Rh₄Sc₅Si₁₀ (P4/mbm, No. 127); r²SCAN; C11 263 GPa; C12 85.6 GPa; C13 83.8 GPa; C33 224 GPa; C44 44.4 GPa; C66 77.2 GPa
Cs3AuF6 (P4/mnc); r2SCAN shifted to the HSE06 gap; RI (long-wavelength limit) 1.56; high-frequency dielectric constant ε∞ 2.44; refractive index at 589 nm 1.58; Δn(λ → ∞) 0.083; optical birefringence at 589 nm 0.091; Abbe value 53
ZrFeF₆ (P1̄, No. 2); r2SCAN+U; magnetic moment per atom 0.00 μB per atom
Cs6BrCl5 (C2/m); r2SCAN+rVV10; principal EFG component Vzz at the Br site -0.22 ×10²¹ V/m²; Br quadrupolar asymmetry parameter ηQ 0.09; Br NQCC (absolute value) 1.67 MHz; maximum bromine nuclear quadrupole resonance (NQR) frequency 0.837 MHz